Calculated properties

formula & space group & method & bulk modulus [GPa] & measured \\
\hline
delafossite CuInO2 & R-3m, No. 166 & r2SCAN+U & 139 & - \\
orthorhombic CuZn2Ga & Pmm2, No. 25 & r2SCAN+rVV10 & 107 & - \\
orthorhombic CuSbTeSe & Pnma, No. 62 & r2SCAN+rVV10 & 43 & - \\
rhombohedral Pt6AsTe3 & R3m, No. 160 & r2SCAN & 65 & - \\
orthorhombic TaMo3 & Immm, No. 71 & r2SCAN & 257 & - \\
tetragonal ordered Ge0.5Si0.5S2 & I-4, No. 82 & r2SCAN & 27 & - \\
orthorhombic NaIO3 & Pnma, No. 62 & r2SCAN & 34 & - \\
TiO2 & C2 & r2SCAN & 128 & TiO2 (rutile, P42/mnm): bulk modulus 216 GPa (298 K) \\
hexagonal Na3Te2I & P63/mmc, No. 194 & r2SCAN+rVV10 & 19 & - \\
tetragonal HfZrRh2Sb2 & P-4m2, No. 115 & r2SCAN & 151 & - \\
tetragonal Sr4RuSi & P4/nmm, No. 129 & PBEsol & 20 & - \\
BaTiO(BO3)F & P63 & r2SCAN & 66 & - \\
AlSi4C4N & R3m & r2SCAN & 223 & - \\
trigonal KYCu2P2 & P-3m1, No. 164 & r2SCAN+rVV10 & 66 & - \\
tetragonal Hf3Co2Cu2Bi4 & P-4m2, No. 115 & r2SCAN & 103 & - \\
tetragonal FeAlN2 & P-4m2, No. 115 & r2SCAN & 192 & - \\
hexagonal CsSnAs & P63mc, No. 186 & r2SCAN & 27 & - \\
monoclinic AgSi2P3 & Cc, No. 9 & r2SCAN+rVV10 & 96 & - \\
chalcopyrite CuAlSe2 & - & r2SCAN & 72 & bulk modulus 84 GPa (chalcopyrite) \\
Mg6AuAl3 & P63mc & PBEsol & 53 & - \\
rhombohedral CaNi4O8 & R-3m, No. 166 & r2SCAN+U & 107 & - \\
monoclinic CuNiO2 & C2/m, No. 12 & r2SCAN+U & 175 & - \\
RbY4BiTe4 & R3m & r2SCAN+rVV10 & 47 & - \\
orthorhombic Ba2HfTe4 & Pbam, No. 55 & r2SCAN+rVV10 & 35 & - \\
monoclinic Ti2MoC2 & C2/m, No. 12 & r2SCAN & 196 & - \\
ZrBeBC & P-3m1 & r2SCAN & 224 & - \\
cubic MoSBr & F-43m, No. 216 & r2SCAN & 58 & - \\
cubic TlRaO3 & Pm-3m, No. 221 & r2SCAN & 108 & - \\
tetragonal Ta5C4 & I4/m, No. 87 & r2SCAN & 293 & - \\
cubic Hf3ON3 & I-43m, No. 217 & r2SCAN & 155 & - \\
tetragonal ScMgAl2 & P4/mmm, No. 123 & r2SCAN+rVV10 & 76 & - \\
monoclinic Ba2MgSb2O8 & C2/m, No. 12 & r2SCAN & 96 & - \\